We ran optPBE-vdW on La4RhO7 (C2/m) and found that its density of electronic states g(E) within roughly 0.4 eV on either side of the Fermi level is 0.329 states/eV per atom. We ran HSE on V_Pd^{×} in SrScPd2Al (I-4m2) (25-atom cell) and found that its density of electronic states g(E) within roughly 0.4 eV on either side of the Fermi level is 0.590 states/eV per atom. We ran HSE on W substituting for Se in Rb2SeCl6 (Fm-3m) (1 in 4) (remark: doubtful) and found that its theoretical largest spacing between adjacent energy levels near the Fermi level is 1.587 eV. We ran r²SCAN on the (1 1 0) facet of La4YAu5 (P4/mmm) (10.4 Å film) and found that its surface energy σ is 0.81 J m⁻². When a slab cut parallel to the (001) plane of CaCo4Sn6 (about 9 Å thick (on the ordered crystal's own axes), with Ge for the outermost Sn) is calculated with GGA-PBEsol (remark: doubtful: the gap is so narrow that the bands may be crossed or inverted), the theoretical bandgap is 0.12 eV. We ran LDA on a neutral S-on-Rh antisite in AgRhSnS4 (Imma) (28-atom cell, from the pure elements) (remark: doubtful: it includes the strain energy of another functional's geometry) and found that its formation energy is 3.06 eV. We ran r²SCAN+rVV10 on the (1 1 0) facet of Co8Si (I4/mmm) (20.8 Å film) and found that its magnetic moment is 1.55 Bohr magnetons per atom. We ran HSE on Cl_O (next to 1 Be) in K2BeO2 (P21/c) (1 in 16) (remark: doubtful: it includes the strain energy of another functional's geometry) and found that its ΔE_sub is 3.05 eV. When V_Sc^{×} (site 3 of 3) in Sc5Rh6Ga (Immm) (24-atom cell, from the pure elements) is calculated with HSE (remark: doubtful: it includes the strain energy of another functional's geometry), the formation energy is 3.77 eV. We ran rVV10 on Se_P (next to 1 Al and 3 Ga) in Ga4AlP2Sb3 (Cm) (1 in 6) (remark: doubtful: it includes the strain energy of another functional's geometry) and found that its ΔE_sub is -0.03 eV. We ran HSE on the (1 1 0) facet of Tl5BiSe4 (C2/m) (8.3 Å film) and found that its theoretical direct gap E_g,dir is 2.192 eV. When Cd4FeOTe3Se (P1) is calculated with SCAN+rVV10 (remark: doubtful: the run may have ended in a false, metastable or unconverged electronic or spin state), the density of electronic states g(E) within roughly 0.4 eV on either side of the Fermi level is 0.278 states/eV per atom and the spin polarisation of the electronic states near the Fermi level is -95.55 %. We ran HSE on Cs2Ca2PAs (P4mm) and found that its theoretical largest spacing between adjacent energy levels near the Fermi level is 2.307 eV and its theoretical E_gap (HOMO-LUMO) is 2.307 eV. When Ba4SrCaN2Bi2 (Cmmm) is calculated with GGA-PBEsol, the mixing energy relative to Ba2SrNBi and Ba2CaNBi in the P4/mmm structure is -2.538 meV/atom. We ran HSEsol on the (0 1 0) facet of orthorhombic AgInSe2 (4.3 Å film) and found that its EA is 3.73 eV. We ran HISS on an isolated sheet of PbBi2Po4 (R-3m) (2 layers) and found that its m_e* is 0.06 m_0. When the (0001) facet of Nb3W (R-3m) (4.6 Å film) is calculated with HISS, the density of electronic states g(E) within roughly 0.2 eV on either side of the Fermi level is 0.903 states/eV per atom. We ran r²SCAN on Ca3Au6Si2Ge4 (Fmm2) and found that its density of electronic states g(E) within roughly 0.4 eV on either side of the Fermi level is 0.284 states/eV per atom. We ran r²SCAN+rVV10 on N_C (site 1 of 2) in Nb2TiC3 (C2/m) (1 in 18) and found that its density of electronic states g(E) within roughly 0.4 eV on either side of the Fermi level is 0.313 states/eV per atom. When the (10-10) facet of Y3NiCu2Al3 (P-62m) (6.0 Å film) is calculated with LDA (remark: doubtful), the density of electronic states g(E) within roughly 0.2 eV on either side of the Fermi level is 0.932 states/eV per atom. When RhAl6Ge2 (P-62m) is calculated with PBEsol+DMFT, the theoretical bandgap is 0.00 eV. When Y6Al2C (Fm-3m) is calculated with GGA-PBEsol (remark: without LO-TO splitting), the ω_max(Γ) is 452 cm⁻¹. We ran GGA-PBEsol on a slab cut parallel to the (001) plane of CoSe2 (about 10 Å thick, with S for the outermost Se) and found that its average distance from each atom to its closest neighbor is 2.256 angstrom, its geometric thickness (center to center of the outermost atoms) is 7.601 angstrom and its distance from a substituted site to the nearest host atom in the film is 2.190 angstrom. When CePd2Si2 (I4/mmm) is calculated with HSE, the theoretical bandgap is 0.00 eV. Experiment gives it a band gap of 0 eV (a metal, no gap).